Computed values

Calculations on the tantalum niobium molybdenum carbide TaNbMo2C2 [No. 156] with r²SCAN yield an E_form of -0.4 eV/atom.